First-principles data

* oxygen vacancy containing a single hydrogen atom, amorphous InGaZnO4, 270 K/ps cooling, site average: r²SCAN (remark: a learned potential made the glass; not checked against measurements; in r2SCAN it would probably ionise first at some sites) lowest single-hop barrier (charge +1, from H on metal to a hydroxyl) 1.27 eV, lowest single-hop barrier (charge +1, H moves among the metals) 1.41 eV
* a-SiO2 with an OH site density of 4.1 sites/nm², reaction Ru(dmbd)(CO)3 → Ru(dmbd)(CO)2* + CO (Ru(dmbd)(CO)3 = tricarbonyl(2,3-dimethylbutadiene)ruthenium) at a full inhibitor layer of butylphosphonic acid (bound by BuPO3H2 + OH* → PC4H10O3* + H2O; 3.4 per nm²), less one molecule per cell,, cell footprint 1.45 nm²: r2SCAN+rVV10 (remark: not checked against measurements; a spectator ligand has slipped on or left its metal; one patch of a glass that a learned potential made; the slab has a lower form) reaction energy (from the separated reactants to the separated products) 1.88 eV
* amorphous HfO2 with 6.7 OH per nm², reaction [C2F3O2]* + Hf(NMe2)4 → NMe2* + [C2F3O2]Hf(NMe2)3* (Hf(NMe2)4 = tetrakis(dimethylamido)hafnium) at a full inhibitor layer of CF3COOH (bound by CF3COOH + OH* → C2O2F3* + H2O; 4.2 per nm²), less one molecule per cell,, 1.19 nm² cell, gas at 10 Pa: transition-state theory on rev-vdW-DF2//r2SCAN+rVV10 (remark: not checked against measurements; from a constrained structure, not a true saddle; in the adsorbed product the ligand only bridges to the surface; one patch of a glass that a learned potential made; the constraint may raise the top; the product can fall back, so it assumes a further step that takes 1 s; with estimated vibrations) log10 of the net rate per site in s⁻¹, ignoring competing reactions (150 °C) -18.8, log10 of the net rate per site in s⁻¹, ignoring competing reactions (250 °C) -19.2, log10 of the net rate per site in s⁻¹, ignoring competing reactions (350 °C) -19.4
* molybdenum (Mo) (Im-3m), surface step with line direction [001] on the (110) plane, unreconstructed monolayer-high step modeled by a (320) vicinal slab with 11.1 Å terraces, at the Mo site having 8 neighbors within a radius of 3.25 Å: PBEsol outward displacement from the bulk site (normal to the vicinal surface) -0.20 Å, mean change in its bond lengths from the bulk -3.4 %, centre of its occupied d states (relative to the Fermi level) -2.13 eV
* 2H-molybdenum disulfide, Ga replacing Mo (Ga_{Mo}): r2SCAN+rVV10 (remark: the spin is unsure; a lower state may be missing) unpaired electrons (charge -2) 1, unpaired electrons (charge -3) 0.0, local moment on the Ga atom (charge -2, in its PAW sphere) 0.01 μB
* the reaction O2* → 2 O* on Ru(0001) precovered with 5.9 C2H5 per nm², 1.02 nm² cell: rev-vdW-DF2 (remark: this method missed its lab check on clean surfaces' barriers; any barrier to entering the layer is left out; no saddle was found on the path) energy of the proposed path's top relative to the gas-phase reactant -1.89 eV
* wurtzite GaN with Ca on 16.7% of the cation sites and Ge on 16.7% of the cation sites, stress-free, one quasi-random Ga32Ca8Ge8N48 cell, single domain: PBEsol (remark: not checked against measurements) elastic constant C11 260 GPa, elastic constant C12 115 GPa, elastic constant C13 95 GPa, elastic constant C33 265 GPa, elastic constant C44 69 GPa
* single Ga atom on free-standing graphene with a double vacancy in its 555-777 reconstruction: RPBE on r2SCAN+rVV10 geometries (remark: not checked against measurements) barrier to pass through the sheet from where it lands 5.72 eV
* solid Nb(C9H20N3)(NMe2)4 (C9H20N3 has SMILES CCN=C([N-]C(C)(C)C)N(C)C), molecular solid in P21/c, primitive cell of 4 formula units, assumed to pack like the corresponding tantalum compound: r2SCAN-D4//rev-vdW-DF2 (remark: the same calculation in rev-vdW-DF2 missed its lab check on differences between like compounds; melting and decomposition are ignored; this method overstates metal-organics' vapor pressures, on average over tenfold) log10 of the vapor pressure in Pa (25 °C) -2.0, log10 of the vapor pressure in Pa (125 °C) 2.7, log10 of the vapor pressure in Pa (175 °C) 4.2, log10 of the vapor pressure in Pa (225 °C) 5.4, sublimation temperature at a vapor pressure of 1 Torr 383 K
* Cu-Al compound CuAl (C2/m), Al on the Cu site (Al_{Cu}), Cu(4i) site with dNN = 2.38 Å (to Al), cell angle β = 125°: RPBE + dilute-defect thermodynamics (remark: not checked against measurements) effective formation energy at low temperature (stoichiometric crystal) 0.60 eV
* Sr-Cu-Ga compound SrCu2Ga (R-3m): LAK (remark: not checked against measurements) product ρλ of resistivity and mean free path (constant mean free path, along a) 9.08 ×10⁻¹⁶ Ω m², product ρλ of resistivity and mean free path (constant mean free path, along c) 52.8 ×10⁻¹⁶ Ω m², product ρλ of resistivity and mean free path (constant mean free path, averaged over directions) 12.5 ×10⁻¹⁶ Ω m²
* Ta at the Σ11 STGB (boundary plane (113), tilt axis [1-10]) in fcc Ir, taking the place of iridium atoms, 1.17 solute atoms per square nanometre: r2SCAN + Landauer transport (remark: this method missed its lab check on pure metals' clean boundaries; may not be converged) specific resistance added to the clean boundary's 0.074 fΩ m², specific resistance 0.359 fΩ m², mean electron reflection probability 42.2 %, Landauer conductance per area 1.177 ×10¹⁵ S/m²
* clean copper (111) surface, reaction Hf(NMe2)4 → C8H23HfN4* + H* (by C-H scission; Hf(NMe2)4 = tetrakis(dimethylamido)hafnium) at a full inhibitor layer of hexafluoroacetylacetone (enol) (bound by Hhfac → C5HO2F6* + ½ H2; 2.7 per nm²), less one molecule per cell,, cell footprint 1.48 nm², gas pressure set to 10 Pa: transition-state theory on rev-vdW-DF2//r2SCAN+rVV10 (remark: not checked against measurements; a product has no bond to the surface, and might desorb; an unconfirmed saddle; the inhibitors move aside, over an unknown barrier; with estimated vibrations) log10 of the reverse rate constant in s⁻¹ (250 °C) 8.8
* thermal ALD of NiSi2 on Si-terminated NiSi2(111) from Ni(dmap)2, then SiH3Cl, doses: 10 Pa for 2 s then 100 Pa for 10 s, with 5 s purges, dmap: 1-dimethylamino-2-propoxide: a mean-field microkinetic model on optB88-vdW//rev-vdW-DF2 (worse than guessing on published processes) (remark: this model missed its lab check; growth from the precursor alone may be false; the model has no sink for the precursor's carbon, so any that stays limits growth; saturation is unsure, as dense layers rebuild the surface; no growth of NiSi2, with solid SiO2 favoured; that may be false, as this functional puts deposition too far uphill; not yet steady) net Ni growth per cycle (200 °C) 0.0052 atoms/nm², net Si growth per cycle (200 °C) 0.011 atoms/nm², net Ni growth per cycle (300 °C) 0.00 atoms/nm², net Si growth per cycle (300 °C) 0.00 atoms/nm²
* single gas-phase pair of neutral Cr and Ga atoms, pair energy minus the sum of the isolated-atom energies, lowest state found: scalar-relativistic CCSD(T) (remark: not checked against measurements; less sure, as one determinant describes the pair poorly) interaction energy (1.2 Å apart) 39.97 eV
* clean (100) surface of TiN, N atom (bonded to N and 2 Ti of the surface) of reacted NF3 (split into N (on N and Ti) and 3 × F (on Ti)), surface concentration Γ = 0.86 nm⁻²: RPBE ΔSCF on r2SCAN+rVV10 geometries (remark: its lab check passed, but had no case like this; other products may be lower) core-level N 1s binding energy (from the Fermi level, calibrated to one measured line) 397.01 eV, core-level N 1s binding-energy shift (relative to the substrate's own line) -0.20 eV